Simulation summary

- a-HfO$_{2}$ with F coverage of 6.7 nm⁻², surface Hf atom (bonded to 4 O and F, and to 2 F of the adsorbate; 3.3 Å below the adsorbate-free surface's top heavy atom) beside reacted NF3 (split into NO (with O from the slab, with no bond to the surface) and 3 × F (on Hf)), coverage 0.84 per nm²: PBEsol ΔSCF on r2SCAN+rVV10 geometries (remark: its lab check passed, but had no case like this; one small patch, and a learned potential made the glass; the surface is metastable, as it has a lower form; its calibration, in a metal, may not carry over; other products may be lower; less sure for a transition metal in a compound) E$_{B}$(Hf 4f7/2) (adsorbate-free surface E$_{vac}$ = 0, calibrated to one experimental line) 21.91 eV